First-principles data

## LaF₃(0001), reaction La(OCH3)* + F* + Si(CH3)3(OCH3)(g) → La(OCH3)2* + SiF(CH3)3(g) at a top La atom (originally bonded to 9 F), periodic surface cell, 1.33 nm² in area
r2SCAN+rVV10 results
remark: not checked against measurements
energy change on ligand uptake: -0.01 eV

## unsaturated bond on a Si atom bonded to three C atoms, close to the interface of SiO₂ on 4H-SiC(11-20), 0.8 Å into the 4H-SiC from interface 2, total charge +1, reaction: Si-H + H in a bond of the channel → bare Si + H2
HISS results
remark: one path at one site in one model; an end point may not be fully relaxed; a higher saddle may be missing; more than one step, with one saddle converged; the same calculation in HSE06 missed its lab check
energy of the transition state relative to the neutral dangling bond alone, H2 in the gas and a hole at the valence edge of 4H-SiC: -0.28 eV

## Cu2O (space group Pn-3m), Au on Cu's site
r2SCAN with HSE06 band edges results
remark: a further charge may be stable
only stable charge state: 0.00 e

## Si, substitutional Cd impurity (Cd_{Si})
DD-RSH-CAM results
nearest-neighbor Cd-Si distance (charge state +1): 2.49 Å
Cd displacement from the ideal lattice site, charge state +1: 0.08 Å
nearest-neighbor Cd-Si distance (charge state 0): 2.46 Å
Cd displacement from the ideal lattice site, charge state 0: 0.07 Å
nearest-neighbor Cd-Si distance (charge state -1): 2.46 Å
Cd displacement from the ideal lattice site, charge state -1: 0.04 Å

## the gas-phase dissociative electron attachment e⁻ + Sc(vinyl)Cl2 → ScCl2⁻ + C2H3
B2GP-PLYP-D3(BJ)//ωB97X-D3(BJ) results
remark: not checked against measurements
thermodynamic threshold (T = 0 K): 2.07 eV

## first intermediate in the aqueous cleavage of the Si-O bond of Si(OSiH3)3-OH (a cluster model of SiO2) by two HF, 3 further explicit waters, etchant at 1 mol/L, its parts already together, associative path; at this point: adduct
ωB97M-V/SMD//B3LYP-D4 results
WBI of the Si–O bond to the leaving group: 0.68
IAO partial charge of the central Si: 1.90 e
q_IAO(leaving O): -0.85 e
Wiberg bond index of the newly formed Si–F bond: 0.47

## bare W(110) slab, trimethoxy(propyl)silane adsorbed, 1.13 nm² of surface per supercell
r2SCAN+rVV10 results
remark: the adsorbed molecule has a nearly broken bond
change in surface dipole moment per simulation cell upon adsorption (positive when its positive end faces outward): 0.92 e Å
work-function shift on adsorption: -1.48 eV
zero-point vibrational energy correction to E_ads: 0.00 eV
harmonic-limit adsorption entropy at 250 °C, 1 bar: -264 J/(mol K)

## SiH₂SiH₂ adsorbed on tetragonal MoSi₂(110) with mixed Mo/Si termination
RPBE//rev-vdW-DF2 results
remark: the same calculation in rev-vdW-DF2 missed its lab check
formation energy w.r.t. SiH₄(g) + H₂(g): -0.99 eV

## M-phase (P21/c) HfO₂ (110) film with 8 layers of metal ions and vacuum on both sides, 38 Å² surface cell, 1 NH₃ added to each of the top and bottom faces
r2SCAN+rVV10 results
remark: not checked against measurements
⟨d_bond⟩ in cation layer 1 from the surface (both faces averaged): 2.083 Å
⟨d_bond⟩ in cation layer 2 from the surface (both faces averaged): 2.123 Å
⟨d_bond⟩ in cation layer 3 from the surface (both faces averaged): 2.118 Å
⟨d_bond⟩ in cation layer 4 from the surface (both faces averaged): 2.124 Å

## reaction Ru(C2H5)Cp(CO)2* + H* → RuCp(CO)2* + C2H6* on Ru(0001) precovered with 10.1 H per nm², slab area 1.59 × 10⁻¹⁴ cm² per cell
optB88-vdW//rev-vdW-DF2 results
remark: the same calculation in rev-vdW-DF2 missed its lab check on clean surfaces' barriers; the barrier may be too high, as the path starts above the reactants' lowest state; the search may have missed a lower arrangement of the layer
reaction barrier referenced to the separately adsorbed reactants: 1.17 eV

## gaseous AlMe(OEt), name: ethoxo(methyl)aluminium
ωB97X-D3(BJ) results
central atom–ligand distance d(Al–C): 1.964 Å
Al–O distance: 1.699 Å
C–Al–O valence angle: 115 °

## V_O near the a-SiO₂/a-InGaZnO₄ interface, a-SiO₂ side, 5.6 Å from interface 2, site with 2 Si nearest neighbors
TASK results
remark: one site in one model; not converged with the cell's size; the same calculation in HSE06 missed its lab check
thermodynamic transition level ε(+2/0) relative to the valence band maximum of amorphous InGaZnO₄: 1.41 eV

## the reaction TiHF* → TiF* + H* on N/Ti-terminated TiN(100)
RPBE//rev-vdW-DF2 results
remark: this method puts whole depositions too far uphill
Δ_rE for separately adsorbed species: 1.05 eV

## amorphous Al₂O₃ surface bearing 7.2 OH groups per nm², reaction [C5HF6O2]* + MoO2Cl2 → Cl* + [C5HF6O2]MoO2Cl at a full inhibitor layer of hexafluoroacetylacetone (enol) (bound by Hhfac + OH* → C5HO2F6* + H2O; 2.7 per nm²), less one molecule per cell,, 1.11 nm² supercell, gas pressure 10 Pa
transition-state theory on HSE06-D3(BJ)//r2SCAN+rVV10 results
remark: not checked against measurements; from a constrained structure, not a true saddle; one patch of a glass that a learned potential made; the constraint may raise the top; the products lie above the transition state; the slab has a lower form; with estimated vibrations
log10(r_net / s⁻¹) per site at 250 °C, competing reactions neglected: -9.9
log10(r_net / s⁻¹) per site at 400 °C, competing reactions neglected: -8.3
log10(r_net / s⁻¹) per site at 550 °C, competing reactions neglected: -7.2

## As in place of one Rh atom 2.3 Å below the Al/Rh-terminated RhAl(110) surface
rev-vdW-DF2 results
remark: this method missed its lab check on pure metals; metastable, as a structure with a displaced host atom lies lower
formation energy of substitutional As at the Rh site relative to AsH₃(g) − 3/2 H₂(g) and Rh(s): 2.17 eV
solute segregation energy (zero at the corresponding site 4.3 Å deep, negative where this site is more stable): -0.84 eV

## Hf₀.₅Zr₀.₅O₂:Sc (Pca2₁, 6.25% cation-site substitution, 1.56% of O sites vacant for charge balance), film constrained in plane to the (111) net of the polar phase, biaxially strained by -3%, own lowest-energy orientation, alloy modeled by one Hf₁₅Zr₁₅Sc₂O₆₃ SQS
LDA results
remark: not checked against measurements
shortest axis of the pseudocubic unit cell: 4.952 Å
intermediate pseudocubic lattice constant: 4.983 Å
longest cell edge in the pseudocubic setting: 5.117 Å